DFT results

HSE06 hybrid DFT run on luzonite Ga3AlAs4 (space group P-43m), Ta on Al's site, an ordered alloy (remark: a charge may not be stable) finished: highest stable charge state = 2 e
DD-RSH-CAM run on HfZrO4 (space group No. 4), erbium at the zirconium position (Er_Zr), ordered phase of the alloy (remark: this method missed its lab check) finished: highest stable charge state = 1 e, lowest thermodynamically stable charge state = -1 e
HSE06 hybrid DFT run on 1T-HfS2 (space group No. 164), nickel interstitial (Ni_i) (remark: a lower state may be missing; a further charge may be stable; this method missed its lab check) finished: highest stable charge state = 2 e, lowest thermodynamically stable charge state = 0.00 e
HSE06 hybrid DFT run on cubic Sc2O3, tantalum interstitial (Ta_i) (remark: a lower state may be missing; this method missed its lab check) finished: highest stable charge state = 5 e, lowest thermodynamically stable charge state = -1 e
HSE06 hybrid DFT run on cubic ZnS, arsenic at the zinc position (As_Zn) (remark: a charge may not be stable) finished: highest stable charge state = 3 e
HSE06 hybrid DFT run on rhombohedral Bi2Se3 (space group No. 166), argon interstitial (Ar_i) (remark: the carriers may be the host's own; a charge may not be stable; a lower state may be missing; the guest may have taken a host atom's site; a further charge may be stable; this method missed its lab check) finished: highest stable charge state = 2 e
r2SCAN with HSE06 band edges run on YAG (Y3Al5O12) (space group No. 230), iridium at the aluminum position (Ir_Al), site 16a, first coordination shell 6 × O, average site–O distance 1.92 Å (remark: a further charge may be stable; the carriers may be the host's own; a charge may not be stable) finished: highest stable charge state = 3 e, lowest thermodynamically stable charge state = -4 e
r2SCAN with HSE06 band edges run on GaAl3P4 (space group No. 215), boron at the phosphorus position (B_P), ordered phase of the alloy (remark: a charge may not be stable) finished: highest stable charge state = 1 e
r2SCAN with HSE06 band edges run on rhombohedral BaTiO3, iron at the titanium position (Fe_Ti) (remark: a further charge may be stable; this method missed its lab check) finished: highest stable charge state = 3 e, lowest thermodynamically stable charge state = -2 e
r2SCAN+rVV10 with HSE06 band edges run on zinc-blende ZnTe, iron interstitial (Fe_i) (remark: a lower state may be missing; a charge may not be stable) finished: highest stable charge state = 2 e
dielectric-dependent range-separated hybrid r2SCAN run on substitutional Ca on the Mo site in freestanding 2H-MoS2 monolayer finished: most positive stable charge state = 1 e, minimum stable charge state = -2 e
r2SCAN+rVV10 with HSE06 band edges run on BiSbTe3 (space group No. 10), magnesium at the antimony position (Mg_Sb), ordered phase of the alloy (remark: this method missed its lab check) finished: highest stable charge state = 0.00 e, lowest thermodynamically stable charge state = -1 e
r2SCAN with HSE06 band edges run on cubic SrTiO3 (space group No. 221), iridium at the titanium position (Ir_Ti) (remark: a further charge may be stable) finished: highest stable charge state = 3 e, lowest thermodynamically stable charge state = -1 e
HSE06 hybrid DFT run on InAl3P4 (space group No. 215), sodium interstitial (Na_i), ordered phase of the alloy (remark: a lower state may be missing; this method missed its lab check) finished: highest stable charge state = 1 e, lowest thermodynamically stable charge state = 0.00 e
DD-RSH-CAM run on Mg3CdTe4 (space group No. 215), nitrogen interstitial (N_i), ordered phase of the alloy (remark: a lower state may be missing; this method missed its lab check) finished: highest stable charge state = 2 e, lowest thermodynamically stable charge state = -3 e
r2SCAN with HSE06 band edges run on InAlP2 (space group No. 115), magnesium at the aluminum position (Mg_Al) (remark: this method missed its lab check) finished: highest stable charge state = 0.00 e, lowest thermodynamically stable charge state = -1 e
r2SCAN with HSE06 band edges run on zircon (ZrSiO4), zinc interstitial (Zn_i) (remark: a lower state may be missing; a further charge may be stable) finished: highest stable charge state = 2 e, lowest thermodynamically stable charge state = 0.00 e
r2SCAN with HSE06 band edges run on hexagonal La2O3 (space group No. 164), copper at the lanthanum position (Cu_La) (remark: the carriers may be the host's own; a charge may not be stable; a further charge may be stable; this method missed its lab check) finished: highest stable charge state = 4 e
r2SCAN+rVV10 with HSE06 band edges run on Ge4SeS3 (space group P-1), interstitial Al, an ordered alloy (remark: a further charge may be stable; a lower state may be missing) finished: highest stable charge state = 3 e, lowest thermodynamically stable charge state = 0.00 e
r2SCAN+rVV10 with HSE06 band edges run on orthorhombic Sb2Se3, palladium at the antimony position (Pd_Sb), at the 4c position, 5 × Se at ⟨d⟩ = 2.84 Å finished: highest stable charge state = 1 e, lowest thermodynamically stable charge state = -3 e
DD-RSH-CAM run on zinc-blende GaP (space group F-43m), Li on Ga's site (remark: a further charge may be stable) finished: highest stable charge state = 0.00 e, lowest thermodynamically stable charge state = -2 e
r2SCAN+rVV10 with HSE06 band edges run on GaAlSb2 (space group P-4m2), Si on Sb's site, an ordered alloy (remark: this method missed its lab check) finished: highest stable charge state = 0.00 e, lowest thermodynamically stable charge state = -1 e
DD-RSH-CAM run on Ge4Se3S (space group No. 2), silicon at the selenium position (Si_Se), chemically ordered alloy, 2i site, 3 Ge neighbors, mean bond length 2.57 Å (remark: a further charge may be stable; a charge may not be stable) finished: highest stable charge state = 4 e
DD-RSH-CAM run on Ga3AlP4 (space group No. 215), tantalum at the aluminum position (Ta_Al), ordered phase of the alloy finished: highest stable charge state = 2 e
HSE06 hybrid DFT run on Al7BN8 (space group Cm), Co on Al's site, an ordered alloy, on the 4b site with 4 N neighbours at a mean 1.90 Å (remark: this method missed its lab check) finished: highest stable charge state = 3 e, lowest thermodynamically stable charge state = -2 e
DD-RSH-CAM run on inverse spinel Zn2SnO4 (space group No. 91), indium at the tin position (In_Sn) (remark: the carriers may be the host's own; a charge may not be stable; this method missed its lab check) finished: highest stable charge state = 1 e
DD-RSH-CAM run on Al2SbAs (space group No. 115), ruthenium at the aluminum position (Ru_Al), ordered phase of the alloy finished: highest stable charge state = 1 e, lowest thermodynamically stable charge state = -1 e
r2SCAN with HSE06 band edges run on YAl3N4 (space group No. 8), manganese at the aluminum position (Mn_Al), ordered alloy, Wyckoff position 2a, coordinated by 4 N at an average distance of 1.95 Å (remark: a further charge may be stable; this method missed its lab check) finished: highest stable charge state = 3 e, lowest thermodynamically stable charge state = -1 e
r2SCAN with HSE06 band edges run on MgZn3Se4 (space group P-43m), Fe on Mg's site, an ordered alloy (remark: this method missed its lab check) finished: highest stable charge state = 1 e
r2SCAN with HSE06 band edges run on Ga7AlAs8 (space group No. 216), ruthenium at the aluminum position (Ru_Al), ordered phase of the alloy finished: highest stable charge state = 1 e, lowest thermodynamically stable charge state = -1 e
HSE06 hybrid DFT run on α-Si3N4 (space group No. 159), cerium at the silicon position (Ce_Si), at the 6c position, 4 × N at ⟨d⟩ = 1.74 Å (remark: the carriers may be the host's own; a charge may not be stable; a further charge may be stable; not checked against measurements) finished: highest stable charge state = 2 e
r2SCAN+rVV10 with HSE06 band edges run on rock-salt PbSe, sodium at the lead position (Na_Pb) (remark: this method missed its lab check) finished: highest stable charge state = 0.00 e, lowest thermodynamically stable charge state = -1 e